Computed values

* CSe2 (P42/mnm): DD-PBE0+SOC calculated smallest direct gap 3.617 eV